Task: estimate the r2SCAN result for a neutral Sb vacancy in Pa3Sb4 (I-43d) (28-atom cell).
Answer: average displacement of first-nearest-neighbor atoms away from the defect site 0.036 Å and largest atomic shift in the host crystal 0.340 Å